PET-OMat-S (machine-learned potential) predicts that Cd incorporated on the Mg sublattice (CdMg) in MgY2N (space group P63/mmc, #194) (1 in every 8 substituted) has an energy of substitution of -0.4 eV.
SCAN predicts that a neutral Ag vacancy defect (VAg) in CsAgSiAs2 (space group C2/m, #12) (30-atom simulation cell, with respect to the elemental phases) (remark: doubtful: it includes the strain energy of another functional's geometry) has a defect formation energy of 0.9 eV.